DFT results

Calculations on Nb3S (space group Pm-3n) with PET-OMAD-S (machine-learned potential) yield a bulk modulus of 161 GPa. Calculations on Pb$_2$CN$_2$BrCl (space group Cm, no. 8) with PET-OMAD-S (machine-learned potential) yield a bulk modulus of 33 GPa. With PET-MAD-S 1.6 (machine-learned potential), we obtain for ScZr2Zn3 (space group P4/mmm) a bulk modulus of 92 GPa. Calculations on ZnCd$_4$Se$_4$S (space group P1, no. 1) with PET-OMat-S (machine-learned potential) yield a bulk modulus of 48 GPa. With PET-OMat-S (machine-learned potential), we obtain for Zn2WMoN4 (space group P-6m2) a bulk modulus of 268 GPa. Calculations on PtCo (space group I4$_1$/amd, no. 141) with GGA-PBEsol yield a bulk modulus of 252 GPa. Calculations on Pt$_3$NiSi$_4$ (space group Pm, no. 6) with PET-OMat-S (machine-learned potential) yield a bulk modulus of 170 GPa. With EAM (force field), we obtain for PdMoTiZr (space group F$\bar{4}$3m, no. 216) a bulk modulus of 161 GPa.